DFT results

Compound  Symmetry  Functional  Wavelength (dip in reflectance) [nm]  Reflectance (dip in reflectance) [%]
Zr₂VZn  P4/mmm, No. 123  r²SCAN  470  48
ZnAl2  P-3m1  r²SCAN  740  83